First-principles data

HSE06 predicts that interstitial Fe (Feᵢ) diffusion in InGaZnO₄ (IGZO) (P2/m, #10) (with its cations ordered, path: the lowest for long-range travel along one line, charge +2) (remark: not checked against measurements) has an activation energy for migration of 0.42 eV.

HSE06 predicts that a substitutional S impurity at the O site (S(O)) in low quartz (silica) (charge +1, spin 1/2, about C1 symmetry, nucleus: O with 2 Si at 1.59 to 1.63 Å, 2.87 Å from the atom with the most spin) has a spin-up minus spin-down p occupation in the atom's PAW sphere of 0.023 electrons.